Computed values

When GeSiN2O (Cm, monoclinic) ((001) in-plane biaxial strain of -1.5%) is calculated with DFT (PBE), the mean atomic volume is 13 Å3/atom. When berndtite (SnS2) (P-3m1, trigonal) is calculated with PBE+D3, the mean atomic volume is 23 Å3/atom. When PbMgO2 (P4/nmm, tetragonal) (under uniaxial strain of +1.6% in the [001] direction) is calculated with DFT (PBEsol), the mean atomic volume is 18 Å3/atom. When Ni2GeSi (Pmc21) is calculated with rev-vdW-DF2, the mean atomic volume is 13 Å3/atom. When WNb2TaC2 (P3m1, trigonal) (30% unlike-species pairs, P3m1 ordering) is calculated with PET-OMAD-S (machine-learned potential), the mean atomic volume is 13 Å3/atom. We ran PET-OMat-S (machine-learned potential) on Ti2CoMgO6 (R3, rhombohedral) (under uniaxial strain of +1.2% in the [1-100] direction) and found that its mean atomic volume is 11 Å3/atom. When Pb3Sn2ZnS6 (P4mm) (at 1 GPa) is calculated with DFT (PBEsol), the mean atomic volume is 23 Å3/atom. When InScY2N4 (R-3m, rhombohedral) is calculated with DFT (LDA), the mean atomic volume is 13 Å3/atom.